We ran r²SCAN+SOC on a neutral Rh antisite on the Hf site (Rh<sub>Hf</sub>) (next to 9 Hf and 4 Rh) in CuRhHf<sub>4</sub> (P4/mmm) (24-atom cell) and found that its density of states within about 0.4 eV of the Fermi level is 0.702 states/eV per atom.
When an Y dopant on a Zr site (Y<sub>Zr</sub>) in IrTiZr (C2/m) (1 in 12) is calculated with r²SCAN+SOC, the density of states within about 0.4 eV of the Fermi level is 0.738 states/eV per atom.
We ran SOGGA on an Au dopant on a Mg site (Au<sub>Mg</sub>) (site 5 of 7) in AlZrMg<sub>14</sub> (Amm2) (1 in 28) and found that its density of states within about 0.4 eV of the Fermi level is 0.453 states/eV per atom.
When GaAgBaGe<sub>2</sub> (I-4m2) is calculated with HSE, the density of states within about 0.4 eV of the Fermi level is 0.202 states/eV per atom.
We ran r²SCAN on a Zn dopant on a Ni site (Zn<sub>Ni</sub>) in Cr<sub>2</sub>NiS<sub>4</sub> (I4<sub>1</sub>/amd) (1 in 4) (remark: doubtful) and found that its density of states within about 0.4 eV of the Fermi level is 0.253 states/eV per atom, its spin polarisation near the Fermi level is 91.89 %, its net spin moment of the cell is 18 μB and its largest spin moment on one atom is 2.835 μB.
When a Lu dopant on an Y site (Lu<sub>Y</sub>) (5-fold site) in Ir<sub>3</sub>Y<sub>5</sub> (Cc) (1 in 20) is calculated with GGA-PBEsol, the density of states within about 0.4 eV of the Fermi level is 0.734 states/eV per atom.
When a neutral Fe vacancy (V<sub>Fe</sub>) (site 1 of 6) in CoFe<sub>14</sub>Si (Cmmm) (32-atom cell) is calculated with GGA-PBEsol, the density of states within about 0.4 eV of the Fermi level is 0.980 states/eV per atom, the spin polarisation near the Fermi level is 3.10 %, the net spin moment of the cell is 61.18 μB and the largest spin moment on one atom is 2.416 μB.
We ran LDA on NbTaHf (Cm) and found that its density of states within about 0.4 eV of the Fermi level is 1.284 states/eV per atom.